DFT results

Crystal & Symmetry & Theory & Remark & Result \\
\hline
LuGa$_{2}$AlO$_{6}$ & R3 & MACE-MPA-0 (machine-learned potential) & without LO-TO splitting & highest zone-center phonon 663 cm-1 \\
CaTiN$_{2}$ & P$\bar{6}$m2 & r2SCAN & doubtful & density of states within about 0.2 eV of the Fermi level 0.026 states/eV per atom \\